DFT results

We ran r2SCAN+rVV10 on PbSnGe2Te4 (R3m, no. 160) and found that its D_calc is 6.79 g cm⁻³, its ΔE vs. competing phases is 39 meV per atom and its crystal binding energy relative to isolated atoms is 3.28 eV/atom.
When rhombohedral arsenic telluride (scheme: MBD, parts: layers) is calculated with the tool for HSE06 with many-body dispersion, the HSE06 interlayer binding energy without van der Waals correction is -0.1 meV/Å².
When the (11-26) facet of PbHfO3 (lead hafnate) (R3c, no. 161) is calculated with r2SCAN, the E_surf is 1.2 J m-2.
When Cu2HgGeTeS3(010) (Cm, no. 8) is calculated with r2SCAN+rVV10, the E_surf is 0.6 J m-2.
We ran r2SCAN on Zn4SeS3 (I-42m, no. 121) and found that its formation energy from the elements is -0.9 eV/atom.
We ran r2SCAN on Ge9Si (I-4) and found that its net magnetic moment μ is 0.0 μB/atom.
When HgTe2 (P-4m2, no. 115) is calculated with r2SCAN+rVV10, the V/N is 32 Å3/atom.
When Y4Mg3Ag10 (Cmce, no. 64) is calculated with r2SCAN, the formation energy from the elements is -0.3 eV/atom.
We ran r2SCAN on ScMnCo2Si2(201) (P21/m, no. 11) and found that its vacuum work function is 3.8 eV.
We ran HSE06 on MgAgP (F-43m, no. 216) and found that its calculated minimum direct band gap is 0.74 eV.
We ran r2SCAN+rVV10 on K2LaSbS4 (C2, no. 5) (non-spin-polarized) and found that its V/N is 28 Å3/atom.
When Y15Bi4Mg5AsSe15 (P4/mmm) (wavelength: 555, thickness: 200) is calculated with r2SCAN+rVV10, the CIE b* is -17, the C* (CIE L*C*h) is 20, the planar-surface αs is 57 %, the luminous transmittance in daylight (200 nm film) is 8 %, the width of the spectral range with hyperbolic behavior is 0.00 eV and the polarization contrast in reflectance at 555 nm is 0 points.
When TiIr2Zn(100) (Fm-3m, no. 225) is calculated with r2SCAN, the vacuum work function is 4.1 eV.
We ran an optimally tuned hybrid with spin-orbit coupling on LuCuZn2Te4 (R3m, no. 160) and found that its calculated band gap is 1.1 eV.
When KSrBi(100) (Pnma, no. 62) is calculated with r2SCAN+rVV10, the E_surf is 0.4 J m-2.
We ran r2SCAN on Ni11GaGe4Si2O24(01-12) (P-3m1, no. 164) and found that its E_surf is 1.2 J m-2.